DFT results

Calculations on titanium manganese iron silicide (TiMnFe4Si2) in #166 with r²SCAN yield a net moment of 0.4 μB per atom.